Compound, Space group, Functional, Formation energy [eV/atom]
Cu2Sc2O5, P21/m, r2SCAN+U, -2.48
Ca3Sc, "P312, #149", r²SCAN, 0.02
MoRe2Si, Fm-3m, PBEsol, -0.02
TaGaC, Pma2, r²SCAN, -0.41
MoSi2-type TaNi2, -, r²SCAN, -0.32
CaSc2Si2, "Pmmn, #59", r²SCAN, -0.69
CuCoCr2Te6, P3m1, r2SCAN+rVV10, -0.30
Ba3RuO5, "P4/mmm, #123", r²SCAN, -2.40
SrTaCu2As3, "C2, #5", r²SCAN, -0.57
Li6MgV3O3H6F23, "R3, #146", HSE06, -2.60
Ir2PdGe, Cmcm, r²SCAN, -0.09
Nb15Al3Sn2, P-4m2, r²SCAN, -0.22
Cu3Nb2N3S, "Cmcm, #63", r2SCAN+rVV10, -0.46
CaGdTiNbO6, Cc, r²SCAN, -3.26
Ti3Nb2Fe7, "P-3m1, #164", r²SCAN, -0.07
MgSb5, "C2/m, #12", r2SCAN+rVV10, 0.03